Compound & Space group & Case & Functional & Remark & Result \\
\hline
IrRh$_2$NiAl$_4$(10$\bar{1}$0) & R$\bar{3}$m & 4.8 Å film & r²SCAN+rVV10 & doubtful: it includes the strain energy of another functional's geometry & γ$_{surf}$ 2.4 J/m² \\
TiSnPtS$_6$ & Cm & - & HSE06 hybrid DFT & - & calculated bandgap energy 1.7 eV \\
Nb$_4$GaTe$_6$Se$_2$ & Imm2 & neutral tellurium-on-niobium antisite defect (TeNb) (next to 3 Nb, 1 Se and 5 Te), 26-atom cell & r2SCAN meta-GGA & - & density of states within about 0.4 eV of the Fermi energy 0.381 states/eV per atom \\
InGeTe$_3$ & P$\bar{3}$1m & substitutional bismuth on the tellurium site (BiTe), 5.56% Bi & rVV10 & - & calculated energy gap between occupied and unoccupied states 0.000 eV \\
BaAgAuS2 & C2/m & neutral Ba interstitial, 30-atom cell, from the pure elements & optB88-vdW & doubtful: it includes the strain energy of another functional's geometry & ΔE$_f$ 0.1 eV \\
YScInN$_3$ & C2 & substitutional lead on the indium site (PbIn) (site 1 of 2), 1 in 6 & HSE06 hybrid DFT & doubtful: a hybrid seldom loses a moment, so this one has probably kept a false state from its start & calculated widest DOS gap near the Fermi level E$_F$ 1.305 eV; calculated energy gap between occupied and unoccupied states 0.000 eV; cell spin magnetic moment 0.000 μB; largest on-site spin moment 0.000 μB \\
Ti$_3$AlB$_4$ & Pmmm & neutral boron-on-aluminum antisite defect (BAl), 32-atom cell, from the pure elements & HSE06 hybrid DFT & doubtful: it includes the strain energy of another functional's geometry & ΔE$_f$ 2.0 eV \\
Sc$_2$NiIn(110) & P4/mmm & 11.2 Å film & DFT-LDA & doubtful: it includes the strain energy of another functional's geometry & γ$_{surf}$ 1.4 J/m² \\